{"formula": "cubic gallium arsenide (GaAs)", "sg": "F4̄3m", "case": "substitutional Ge on the As site at the As-core 30° Shockley partial, Burgers vector 1/6⟨112⟩, line along ⟨110⟩, glide plane (111), core structure: glide set, with its core atoms paired along the line, one defect per 16.0 Å of line", "xc": "HSE06 on r2SCAN geometries", "remark": "the same calculation in r2SCAN missed its lab check in Si; includes the potential of a charged line, which depends on the cell", "binding energy to the dislocation (positive if they attract, charge -1) [eV]": 0.64}
{"formula": "β-silicon nitride", "sg": "P6₃/m", "case": "pair made of H in an interstitial position and Ge at the Si position, total spin moment of 1 μB in the -2 charge state and 0 μB in the -3 charge state, with a metastable structure in the -2 charge state", "xc": "HSE06 + one-dimensional multiphonon theory", "remark": "it has rearranged away from the named sites; one charge is never the lowest (negative U); the pair isn't bound at some charges; the repulsion is overstated; such values missed their lab check badly, and real capture can be far faster", "direct multiphonon capture cross-section at 300 K (electron capture at charge -2) [cm²]": 1.5e-20, "direct multiphonon capture cross-section at 150 K (electron capture at charge -2) [cm²]": 4.7e-22, "direct multiphonon capture cross-section at 450 K (electron capture at charge -2) [cm²]": 7.1e-20, "direct multiphonon capture coefficient at 300 K (electron capture at charge -2) [cm³/s]": 2.1e-13, "activation energy of the capture cross-section near 300 K (electron capture at charge -2) [eV]": 0.11}